When [FeI2(H2O)4]+ in aqueous media (octahedral sextet, five unpaired electrons) is calculated with B3LYP-D4/C-PCM with 12 explicit outer waters, the mean distance from iron to the coordinated iodine atoms is 2.748 Å, the average Fe–OH₂ bond length is 2.089 Å, the number of H-bonds donated to outer-shell waters is 7 and the number of H-bonds accepted from outer-shell waters is 5.